Calculated properties

reduced-density amorphous InGaZnO4 (ρ = 5.53 g cm⁻³), In atom (neighbours O at 2.08, 2.10 and 2.24 Å; H at 1.68 Å; nearest metal In at 3.37 Å; 1.68 Å from the defect) at an O vacancy with one H 2.4 Å away (charge 0; as H on metal; the missing O was bonded to 2 In and 1 Zn; the metals nearest to the vacant site are In at 1.9 Å, In at 2.3 Å, Zn at 2.4 Å, In at 3.2 Å and Zn at 3.3 Å) by r2SCAN (remark: a learned potential made the glass; this form is never the stable one in HSE06) => s-like net spin within the atom's PAW radius -0.006 electrons, atomic p spin population (PAW sphere) 0.001 electrons, d spin density integrated over the atom's PAW sphere 0.006 electrons